Calculations on the reaction CNH2* → CNH* + H* on Hf/N-terminated HfN(100) with r2SCAN+rVV10//rev-vdW-DF2 (remark: not checked against measurements; the program warned about an electronic state) yield a reaction energy with each species adsorbed separately of -1.12 eV.
With r2SCAN-D4//ωB97X-D3(BJ), we obtain for the gas-phase dissociation GeMeBr2 → GeMeBr + Br (remark: not checked against measurements) a bond cleavage energy at 0 K of 2.31 eV.
Calculations on the polar Pca2₁ phase of Hf$_{0.5}$Zr$_{0.5}$O$_2$ with 12.5 cat.% Al and compensating vacancies on 3.12% of O sites ((001)-oriented film at 0% biaxial strain, single Hf$_{14}$Zr$_{14}$Al$_4$O$_{62}$ special quasirandom structure) with r2SCAN+rVV10 (remark: a more distorted form of the stress-free polar phase is lower) yield an effective coordination number of O of 3.1 and an average length of bonds to O of 2.088 Å.
Calculations on the first transition state in the aqueous oxidation of the Si-H bond of Si(OSiH3)(SiH3)(OH)-H (a cluster model of silicon with oxygen) by HO2⁻ (3 further explicit waters, etchant at 1 mol/L, multistep oxidation; at this point: Si-O forms) with B3LYP-D4/C-PCM yield a Si-H bond distance (bond to the leaving group) of 1.510 Å, an abs(ν$_{imag}$) of 74 cm^-1, a Si···O distance for the bond being formed of 2.228 Å and a ∠(incoming group···central atom–leaving group) of 180 deg.
Calculations on CCHO(a) → HCO(a) + C(a) on the iridium (111) surface with harmonic transition-state theory on r2SCAN+rVV10//rev-vdW-DF2 (remark: the same calculation in rev-vdW-DF2 missed its lab check on barriers) yield a lg(k$_{fwd}$/s⁻¹) at 200 °C of 6.3, a lg(k$_{fwd}$/s⁻¹) at 300 °C of 7.2, a lg(k$_{fwd}$/s⁻¹) at 400 °C of 7.9 and a log₁₀(k_−1/s⁻¹), reverse step, per site with θ = 1 for each reacting adsorbate, T = 300 °C of 5.3.
With r2SCAN+rVV10, we obtain for the etch step (*CH2)SiF2(CH3) + HF(g) + NH3(g) → *CH3 + NH3(g) + SiF3(CH3)(g) (HF breaking the last Si-C back bond, with NH3 as the proton's relay) on α-cristobalite SiO$_2$(101) at a single-silanol coverage of 4.9 groups/nm² (simulation cell of 1.63 nm²) (remark: the saddle covers only a later part of the step) a transition-state shift in the cell's outward dipole moment, referenced to the surface before the step of 0.19 e Å.
With binary-encounter-Bethe (BEB) theory on Hartree-Fock orbitals with an ωB97M-V threshold, we obtain for gaseous InBr3(SMe2) (name: tribromo(dimethyl sulfide)indium) (remark: not checked against measurements) a total electron ionization cross section at 100 eV of 23.1 Å², a total electron ionization cross section at 200 eV of 17.8 Å², a total electron ionization cross section at 500 eV of 10.3 Å² and a total electron ionization cross section at 1000 eV of 6.22 Å².
With ωB97M-V/SMD//B3LYP-D4 with 12 explicit outer waters and a learned potential's vibrations, we obtain for the aqueous conversion of C5H9NO4 (singlet, protonated at amine N and carboxyl O) to C5H9NO4 (singlet, closed by a hydrogen bond from an acidic OH to another of its oxygens, protonated at amine N and carboxyl O) (ligand, in any protonation state: L-glutamate) (remark: not checked against measurements; unsure by about 10 kJ/mol) a standard ΔG at 25 °C of 15.0 kJ/mol.
With rev-vdW-DF2//r2SCAN+rVV10, we obtain for the reaction AsH3(g) → AsH2* + H* (dissociative adsorption; AsH2 goes to the Ga atom and H to the P atom) at two bonded surface atoms (bare Ga and bare P) on clean In$_{0.5}$Ga$_{0.5}$P (110) (A = 1.36 nm² per surface cell) (remark: not checked against measurements; one random arrangement of the alloy) an adsorption energy before reaction (negative if bound) of -0.52 eV and a reaction energy with the separated reactants as the zero of energy, to the product of -0.85 eV.
Calculations on the gas-phase reaction MoH2Cp2 + B(OH)(OSiH3)2 → MoH(OB(OSiH3)2)Cp2 + H2 (second reactant: a molecular model of boron's hydroxyl; surface modeled: silica) with PBE0-D3(BJ)//ωB97X-D3(BJ) (remark: not checked against measurements) yield an activation enthalpy ΔH‡ at 298 K for the singlet pathway from isolated reactants of 173.1 kJ/mol.
With LAK on r2SCAN geometries, we obtain for an O atom (bonded to 3 In and 1 Ga; 3.05 Å from the defect) at interstitial H (charge +1; as a hydroxyl; nearest metals Zn at 2.4 Å, In at 2.7 Å, Ga at 2.8 Å, In at 2.8 Å and Zn at 3.0 Å) in amorphous InGaZnO_x (In/Ga/Zn molar ratio 5/1/3) (remark: such values missed their lab check; a learned potential made the glass) a C_Q (e²qQ/h) of ¹⁷O of 2.12 MHz.
With r2SCAN+rVV10, we obtain for the removal of one surface atom as GeBr3(g) on Ge(100) slab with Br surface coverage of 9.4 atoms per square nanometre, built from the bare p(2×2) surface with buckled dimers (surface area of 1.28 nm² per cell) (remark: not checked against measurements; a rebuilt layer, which a real surface needn't reach; an upper bound) an energy of removal at the most favourable site found, using surface ligands where any are needed of 1.91 eV.
Calculations on the gas-phase reaction CrCp2 + HF → CrCpF + CpH with PBE0-D3(BJ) (remark: not checked against measurements; a ground state's spin is unsure; the products need a change of spin; the barrier from the reactants' complex may be much higher) yield an enthalpy of activation, ΔH‡, at T = 298 K for a single step, with separated reactants as the zero of enthalpy of 89.7 kJ/mol and an activation entropy at 298 K and 1 bar for a single step, relative to separated reactants of -142 J/(mol K).
With RPBE//rev-vdW-DF2, we obtain for CCHCHCC* dissociation to CHCHC* + C2* on RuAl(100)-Al a transition-state energy relative to the adsorbed reactant of 1.04 eV.
Calculations on the gas-phase dissociation GaMe2(AsH3)⁺ → GaMe2 + AsH3⁺ with ωB97M-V//ωB97X-D3(BJ) (remark: not checked against measurements) yield a ΔE$_{diss}$(0 K) of 4.63 eV.
Calculations on Mo adatom on free-standing O-doped 1H-MoSe$_2$ monolayer (one upper-face Se replaced by O) with HSE06+rVV10 on r2SCAN+rVV10 geometries (remark: not checked against measurements; assumes that the spin changes freely) yield an energy barrier for passing through the monolayer from its lowest-energy site of 2.11 eV.
With r2SCAN+rVV10, we obtain for atomic H adsorbed on fluorinated anatase TiO2(001), with 4.7 terminal F per nm² (coverage 0.78 per nm²) (remark: a self-trapped state could be lower; the gap nearly closes, so it's sensitive to the cell and method; distant slab atoms move, so it may depend on the cell's size; the real surface's reconstruction is left out) a deformation energy of the surface of 1.55 eV, an adsorbate-surface interaction energy E$_{int}$ at the adsorbed geometry of -3.58 eV, a non-local dispersion part of the adsorption energy of -0.07 eV, a change in zero-point energy upon adsorption of 0.32 eV and a maximum harmonic frequency of the adsorbate of 3573 cm^-1.
Calculations on a C atom (bonded to H, 2 C and Ru; one of 10 alike) of gaseous bis(cyclopentadienyl)ruthenium (RuCp2) (free molecule) with RPBE ΔSCF on r2SCAN+rVV10 geometries (remark: its lab check passed, but lacked some of these elements) yield a C 1s CEBE (vs. vacuum, calibrated to one measured line) of 290.02 eV and a C 1s XPS peak shift in binding energy, referenced to C with 4 bonded H neighbours in CH$_4$ vapour of -0.82 eV.
Calculations on rhombohedral alumina [R$\bar{3}$c, No. 167] (corundum-type, under uniaxial compressive stress along [10$\bar{1}$0]) with RPBE (remark: past the first instability in r2SCAN) yield a σ$_{true}$ (compression positive) at compressive strain ε = 20% of 119.6 GPa, a σ$_{true}$ (compression positive) at compressive strain ε = 22% of 138.2 GPa, a σ$_{true}$ (compression positive) at compressive strain ε = 24% of 159.8 GPa and a σ$_{true}$ (compression positive) at compressive strain ε = 24.5% of 161.4 GPa.
Calculations on the wet chemical oxidation of the Ge-Si bond in SiGe (cluster model GeH(SiH$_3$)F-SiH$_3$) by HO$_2$⁻ in water (extra explicit H2O: 3, etchant: 1 mol/L, reaction type: multistep oxidation) with PBE0-D3(BJ)/SMD//B3LYP-D4 (remark: this method missed its lab check) yield a Gibbs free energy of the reactant complex relative to the separated reactants at 25 °C of 16.3 kJ/mol, a G(first intermediate, adduct) − G(separated reactants) at 25 °C of 21.4 kJ/mol, a Gibbs energy of the second intermediate relative to the separated reactants (with the bond whole, 25 °C) of 3.4 kJ/mol, a Gibbs energy of the third transition state relative to the separated reactants (Ge-O forms, Ge-Si breaks, O-O breaks and H transfer, 25 °C) of 21.2 kJ/mol and a Gibbs free energy of the product complex relative to the separated reactants at 25 °C of -439.6 kJ/mol.
Calculations on monoclinic (P21/c) Hf$_{0.5}$Zr$_{0.5}$O$_2$ with Al on 3.12% of cation sites and F on 1.56% of anion sites (0 GPa, Zr$_{16}$Hf$_{15}$AlO$_{63}$F quasirandom supercell, single configuration) with r2SCAN+rVV10 yield an effective coordination number of O of 3.4, an average length of bonds to O of 2.124 Å, an effective coordination number of F of 3.0 and an average length of bonds to F of 2.247 Å.
With r2SCAN+rVV10//rev-vdW-DF2, we obtain for the reaction Al(EtCp)Cl* → AlCl* + (EtCp)* on Al/Ir-terminated IrAl(110) (remark: the same calculation in rev-vdW-DF2 missed its lab check) a transition-state energy relative to the adsorbed reactant of 0.37 eV.
Calculations on Sr4In2N [I41/amd] (r2SCAN structure) with LAK yield a resistivity–mean free path product for transport along a, constant-λ approximation of 28.7 ×10⁻¹⁶ Ω m², a resistivity–mean free path product for transport along c, constant-λ approximation of 165 ×10⁻¹⁶ Ω m² and a resistivity-mean free path product ρλ in the constant-λ approximation (from the orientationally averaged conductivity) of 39.6 ×10⁻¹⁶ Ω m².
Calculations on an O atom (bonded to 3 Ga at 1.84 to 1.97 Å) in non-crystalline Ga$_2$O$_3$ (quenched structure 4, no defects) with LAK on r2SCAN geometries (remark: such values missed their lab check; a learned potential made the glass) yield a C_Q (e²qQ/h) of ¹⁷O of 4.29 MHz.
With HSE06 on r2SCAN geometries, we obtain for an In atom (bonded to 5 O; 2.49 Å from the defect) at interstitial H (charge +1; as a hydroxyl; nearest metals In at 2.5 Å, Ga at 2.5 Å, In at 2.6 Å, Ga at 3.0 Å and Ga at 3.0 Å) in amorphous InGaZnO_x (In/Ga/Zn molar ratio 1/2/1) (remark: such values missed their lab check, which had only other elements; a learned potential made the glass; includes a lasting rearrangement of the glass) a C_Q (e²qQ/h) of ¹¹⁵In of -223 MHz.
With transition-state theory on RPBE with PBEsol's prefactor, we obtain for a single Cu adatom on the Ru(0001) surface alloy with 25 at.% Si in the outermost layer (remark: not checked against measurements; the added element's arrangement is assumed; only a scale, as the barrier is under 3 kT) a jump rate per path along the easiest diffusion direction at 400 °C of 1.5e+11 s⁻¹.
With r²SCAN, we obtain for an O atom (neighbours Ga at 1.80 Å (which has 5 O), Zn at 1.94 Å (4 O), Zn at 1.95 Å (4 O); H at 2.22 Å; 2.22 Å from the defect) at interstitial H (charge 0; as H on metal; nearest metals Zn at 2.0 Å, Zn at 2.1 Å, Ga at 2.8 Å, Zn at 2.9 Å and Ga at 3.0 Å) in amorphous InGaZnO_x (In/Ga/Zn molar ratio 2/2/1) (remark: a learned potential made the glass; this form is never the stable one in HSE06) a s-projected atomic spin population (PAW sphere) of 0.005 electrons and an atomic p spin population (PAW sphere) of 0.099 electrons.
With LC-ωPBE-D3(BJ)/SMD//B3LYP-D4, we obtain for acid hydrolysis of the Si–N bond in the silicon nitride cluster model Si(NHSiH$_3$)F$_2$-NHSiH$_3$ by H$_3$O⁺ in aqueous solution (3 additional explicit H₂O, etchant at 1 mol L⁻¹, associative reaction path) (remark: this method missed its lab check) a Gibbs free energy of the reactant complex relative to the separated reactants at 25 °C of 39.1 kJ/mol, a Gibbs energy of activation Δ‡G for TS1 measured from the isolated reactants (formation of the Si-O bond, 25 °C) of 62.2 kJ/mol, a G(first intermediate, adduct) − G(separated reactants) at 25 °C of 23.3 kJ/mol, a Gibbs free energy of the second intermediate (adduct) relative to the separated reactants at 25 °C of 26.4 kJ/mol, a free energy of the third transition state (Si-N bond breaking) with respect to the isolated reactants at 25 °C of 37.5 kJ/mol and a Gibbs free energy of the product complex relative to the separated reactants at 25 °C of -41.1 kJ/mol.
With LDA, we obtain for O-deficient, N-doped tetragonal ZrO$_2$ (P42/nmc) with 3.12% N on anion sites and 1.56% compensating vacancies on O sites (unstrained Zr$_{32}$O$_{61}$N$_2$ supercell) (remark: the same calculation in r2SCAN+rVV10 missed its lab check) a ΔE relative to the polar Pca2_1 phase of -6.0 meV per formula unit.
Calculations on the gas-phase reaction Te(OEt)2 + NH3 → Te(NH2)(OEt) + EtOH with ωB97M-V//PBE0-D3(BJ) (remark: not checked against measurements; the barrier from the reactants' complex may be much higher) yield an enthalpy of activation, ΔH‡, at T = 298 K for a single step, with separated reactants as the zero of enthalpy of 76.1 kJ/mol, a one-step Gibbs free energy barrier at 298 K and 1 bar relative to the separated reactants of 121 kJ/mol, a one-step Gibbs free energy barrier at 500 K and 1 bar relative to the separated reactants of 151 kJ/mol and a one-step Gibbs free energy barrier at 700 K and 1 bar relative to the separated reactants of 182 kJ/mol.
Calculations on isolated Ni atom on defective free-standing ML 1H-NbS$_2$ (one V_S, upper S sublayer) (adsorption minimum, atom coming from beneath the sheet) with rev-vdW-DF2 yield a net Bader charge of Ni of 0.23 e, a m$_{Hirshfeld}$(Ni) of 0.00 μB, a total spin magnetic moment of 0 μB, a d$_{min}$(Ni–S) of 2.10 Å and a d$_{min}$(Ni–Nb) of 2.65 Å.
With scalar-relativistic PBE0, we obtain for an isolated pair of neutral N and K atoms (lowest electronic state found, relative to the separate atoms) (remark: not checked against measurements) a V(r = 1.4 Å) of 4.143 eV, a V(r = 1.5 Å) of 2.970 eV, a V(r = 1.6 Å) of 2.184 eV, a V(r = 1.8 Å) of 0.514 eV, a V(r = 2 Å) of -0.561 eV and a V(r = 2.2 Å) of -0.951 eV.